First-principles data

a Ga vacancy with added 2 H near the interface of Al2O3 on As-terminated In0.5Ga0.5As(001) (5.4 Å into the In0.5Ga0.5As from interface 1, the upper As-terminated (001) face of In0.5Ga0.5As against Al2O3) was studied in HSE06 hybrid DFT (remark: one site in one model; the defect moves or rebonds away from this site; not checked against measurements), where its binding energy (positive if bound) relative to 2 separate atoms of interstitial H 9.1 Å into the In0.5Ga0.5As (Fermi level at the VBM of In0.5Ga0.5As) equals 1.25 eV, its binding energy (positive if bound) relative to 2 separate atoms of interstitial H 9.1 Å into the In0.5Ga0.5As (Fermi level at mid-gap of In0.5Ga0.5As) equals 2.23 eV and its binding energy (positive if bound) relative to 2 separate atoms of interstitial H 9.1 Å into the In0.5Ga0.5As (Fermi level at the CBM of In0.5Ga0.5As) equals 3.27 eV.